1. W2B(1 0 1) [#140], 9.0 Å film: PW91 density of states within about 0.2 eV of the Fermi level 0.569 states/eV per atom
2. PtAgCu2 [#25]: r2SCAN density of states within about 0.2 eV of the Fermi level 0.328 states/eV per atom, mean Fermi velocity 7.354 10⁵ m/s
3. TaNbC2(10-10) [#164], 8.1 Å film: r²SCAN+SOC density of states within about 0.2 eV of the Fermi level 0.332 states/eV per atom
4. Sn2Si3C2Ge3(11-20) [#160], 7.5 Å film: r2SCAN electron affinity 4.52 eV
5. Ge2AsP [#8], 2D slab, 2 layers: PBE+D3 (remark: doubtful) ionization potential 4.70 eV
6. BiAuO3 [#40]: PBEsol lattice constant a 5.624 Å, lattice constant b 13.20 Å, lattice constant c 3.953 Å, density 10.27 g/cm³, mean distance to the nearest neighbour 2.067 Å, shortest distance between two atoms 1.980 Å
7. WMoTe4 [#6], Bi substitutional on Te (BiTe) (site 4 of 8), 1 in 16: PET-OMat-S (machine-learned potential) (remark: doubtful: it includes the strain energy of another functional's geometry) substitution energy 1.24 eV
8. LaYO3 [#156], neutral Y-site vacancy (VY), 30-atom cell: HSE06 calculated widest gap near the Fermi level 3.957 eV, calculated gap between filled and empty levels 1.468 eV, net spin moment of the cell 3 μB, largest spin moment on one atom 0.668 μB
9. LiFeAs [#129], neutral Fe-site vacancy (VFe), 24-atom cell, from the pure elements: PET-OMat-S (machine-learned potential) formation energy 0.72 eV
10. ScMnAu4(0 1 0) [#12], 5.4 Å film: PBE mean distance to the nearest neighbour 2.771 Å, distance between the film's outermost nuclei 3.542 Å, shortest distance between two atoms 2.733 Å
11. HfWO5 [#9]: LDA density 8.886 g/cm³, mean distance to the nearest neighbour 1.855 Å, lattice constant a 12.98 Å, lattice constant b 4.806 Å, lattice constant c 5.523 Å, β of the conventional cell 106.3 °
12. WC-type VN [P-6m2], (11-20) surface, 6.8 Å film: WC (remark: doubtful: it includes the strain energy of another functional's geometry) surface energy 3.82 J/m²